First-principles data

compound & symmetry & theory & remark & result \\
\hline
CrB₃ & R3̄m & TM & - & DOS near EF (about ±0.2 eV) 0.357 states/eV per atom \\
ordered Y₂Te₀.₇₅Se₀.₂₅ & Amm2 & mBEEF & - & DOS near EF (about ±0.4 eV) 0.731 states/eV per atom \\
Zr₆B₃N₂ & C2/m & BEEF-vdW & doubtful: it includes the strain energy of another functional's geometry & enthalpy of formation -0.94 eV atom⁻¹ \\
CIN & R3m & rVV10 & - & computed smallest direct gap 4.127 eV \\
ordered GaP₀.₂₅As₀.₂₅Sb₀.₅ & Amm2 & SevenNet-0 (machine-learned potential) & - & minimum optical phonon frequency ω_min at the Γ point (imaginary modes negative) 46.75 cm⁻¹ \\
Ca₅Bi₂O₂ & P4/mmm & SevenNet-0 (machine-learned potential) & - & enthalpy of formation -1.80 eV atom⁻¹ \\
MgCd3SeTe3 & P3m1 & HSE & - & CBM effective mass 0.14 m₀ \\
Ge₃Sn₃Se₅Te & C2/m & r²SCAN & - & enthalpy of formation -0.21 eV atom⁻¹ \\